MS2 predicts that PtV₂Nb₂ (P2/m) (superlattice period 1 + 1) (remark: doubtful: it includes the strain energy of another functional's geometry) has a formation energy from the elements of -0.20 eV atom⁻¹.

PET-MAD-S 1.6 (machine-learned potential) gives Li2Cd2Ag (P4/n) (2 + 2 superlattice) a formation energy from the elements of -0.18 eV atom⁻¹.

HSE06 gives RuAlTi (Pmma) (superlattice period 2 + 2) an electronic DOS in a window of about ±0.4 eV centered on the Fermi energy of 0.440 states/eV per atom.

r2SCAN gives PtCoMgSi₂ (Amm2) (superlattice period 2 + 2) a formation energy from the elements of -0.44 eV atom⁻¹.

r2SCAN predicts that Y2SnGe (C2/m) (4 + 4 superlattice) has an average volume per atom of 25.1 Å^3/atom.

r2SCAN gives Co2Ni3Pt3Al4 (Pc) (2 + 2 superlattice) an electronic DOS in a window of about ±0.4 eV centered on the Fermi energy of 0.559 states/eV per atom, a spin polarisation in the vicinity of the Fermi level of -32.25 % and a largest atomic spin magnetic moment of 1.650 Bohr magnetons.

PET-OMAD-S (machine-learned potential) gives BiK₂RbCs₃As (P3m1) (superlattice period 1 + 1) an average volume per atom of 45.9 Å^3/atom.

PBEsol gives PbSeS (P2/m) (superlattice period 1 + 1) a threshold energy for strong absorption (10 per micrometer) of 0.831 eV, an optical reflectance for 589 nm light of 36.96 %, an index of refraction at 589 nm of 3.633, an extinction coefficient κ (λ = 589 nm) of 1.260, an index of refraction at 193 nm of 1.382 and an extinction coefficient κ (λ = 193 nm) of 1.881.

mBEEF predicts that YSiGe (P6/mmm) (superlattice period 4 + 4) has a theoretical band gap of 0.00 eV.

BLYP predicts that Rh₂SrB₂ (Fddd) has a theoretical band gap of 0.00 eV.

HSE06 gives cubic perovskite NbBaO₃ an electronic DOS in a window of about ±0.4 eV centered on the Fermi energy of 0.186 states/eV per atom.

LDA predicts that Ti2Ir2SiGe (P-6m2) has an average volume per atom of 14.2 Å^3/atom.

r2SCAN predicts that NiPdGe (P4/nmm) has an average volume per atom of 13.5 Å^3/atom.

rVV10 predicts that a 2D sheet of germanium phosphide (bilayer, parallel stacking, P over P) has an interlayer binding energy Eb of the two sheets of 0.233 J/m^2.

PBEsol gives GaAlCu₂Co₂Ru₂ (P4mm) (superlattice period 2 + 2) an electronic DOS in a window of about ±0.4 eV centered on the Fermi energy of 1.098 states/eV per atom, a spin polarisation in the vicinity of the Fermi level of -33.64 % and a largest atomic spin magnetic moment of 1.077 Bohr magnetons.

r2SCAN gives aluminum antimonide (P4₂/mnm) a threshold energy for strong absorption (10 per micrometer) of 2.450 eV, an optical reflectance for 589 nm light of 34.81 %, an index of refraction at 589 nm of 3.874, an extinction coefficient κ (λ = 589 nm) of 0.122, an index of refraction at 193 nm of 0.772 and an extinction coefficient κ (λ = 193 nm) of 2.388. As measured, AlSb (F-43m) has a refractive index of 3.2 (298 K).